Relaxed structures from a DFT study of these cases:
- the step along [011] on the (100) surface of Co (Fm-3m); unreconstructed, one layer high, from the vicinal (11 -1 1) surface with terraces 13.5 Å wide
- the (11 -1 1) surface of Co (Fm-3m); unreconstructed, vicinal to (100)

They can include metastable forms, forms that only their symmetry keeps from distorting, and reference structures, such as a clean host or a free molecule. Many lattices were held, and may come from another functional.

A slab (57 Co atoms, net moment 94.2 μB), relaxed in PBEsol:
57
Lattice="2.4482 0 0 1.2241 13.576 0 0 0 29.5" pbc="T T F"
Co 2.448 13.515 6.124
Co 1.224 2.315 6.378
Co 1.224 4.734 6.688
Co 1.224 7.157 6.983
Co 1.224 9.603 7.298
Co 1.224 12.018 7.538
Co 2.448 0.898 7.889
Co 2.448 3.313 8.194
Co 2.448 5.743 8.49
Co 2.448 8.169 8.783
Co 2.448 10.59 9.111
Co 2.448 13.006 9.423
Co 1.224 1.876 9.781
Co 1.224 4.307 10.075
Co 1.224 6.735 10.383
Co 1.224 9.161 10.684
Co 1.224 11.582 10.993
Co 2.448 0.436 11.309
Co 2.448 2.871 11.631
Co 2.448 5.299 11.939
Co 2.448 7.726 12.248
Co 2.448 10.153 12.561
Co 2.448 12.582 12.87
Co 1.224 1.43 13.188
Co 1.224 3.86 13.505
Co 1.224 6.288 13.813
Co 1.224 8.718 14.124
Co 1.224 11.15 14.434
Co 0 0 14.75
Co 2.448 2.426 15.066
Co 2.448 4.858 15.376
Co 2.448 7.288 15.687
Co 2.448 9.716 15.995
Co 2.448 12.146 16.312
Co 1.224 0.994 16.63
Co 1.224 3.423 16.939
Co 1.224 5.85 17.252
Co 1.224 8.277 17.561
Co 1.224 10.705 17.869
Co 1.224 13.14 18.191
Co 2.448 1.994 18.507
Co 2.448 4.415 18.816
Co 2.448 6.841 19.117
Co 2.448 9.269 19.425
Co 2.448 11.7 19.719
Co 1.224 0.57 20.077
Co 1.224 2.986 20.389
Co 1.224 5.407 20.717
Co 1.224 7.833 21.01
Co 1.224 10.263 21.306
Co 1.224 12.678 21.611
Co 2.448 1.558 21.962
Co 2.448 3.973 22.202
Co 2.448 6.419 22.517
Co 2.448 8.842 22.812
Co 2.448 11.261 23.122
Co 1.224 0.061 23.376

A slab (41 Co atoms, net moment 68.4 μB), relaxed in PBEsol:
41
Lattice="2.4482 0 0 1.2241 13.576 0 0 0 24.5" pbc="T T F"
Co 2.448 5.786 6.115
Co 2.448 8.163 6.378
Co 2.448 10.584 6.676
Co 2.448 13.008 6.979
Co 1.224 1.869 7.291
Co 1.224 4.291 7.529
Co 1.224 6.742 7.883
Co 1.224 9.166 8.187
Co 1.224 11.592 8.484
Co 2.448 0.442 8.782
Co 2.448 2.863 9.104
Co 2.448 5.279 9.423
Co 2.448 7.729 9.778
Co 2.448 10.157 10.076
Co 2.448 12.584 10.378
Co 1.224 1.432 10.686
Co 1.224 3.852 10.988
Co 1.224 6.287 11.312
Co 1.224 8.723 11.633
Co 1.224 11.153 11.939
Co 0 0 12.25
Co 2.448 2.423 12.561
Co 2.448 4.853 12.867
Co 2.448 7.289 13.188
Co 2.448 9.724 13.512
Co 2.448 12.144 13.814
Co 1.224 0.992 14.122
Co 1.224 3.419 14.424
Co 1.224 5.847 14.722
Co 1.224 8.297 15.077
Co 1.224 10.713 15.396
Co 1.224 13.134 15.718
Co 2.448 1.984 16.016
Co 2.448 4.41 16.313
Co 2.448 6.834 16.617
Co 2.448 9.285 16.971
Co 2.448 11.707 17.209
Co 1.224 0.568 17.521
Co 1.224 2.992 17.824
Co 1.224 5.413 18.122
Co 1.224 7.79 18.385
